First-principles data

## trigonal Mg3SiGe2N6 (P31m, no. 157)
RPBE results
energy of mixing from MgGeN2 and MgSiN2 in the P3m1 structure: -5.802 meV/atom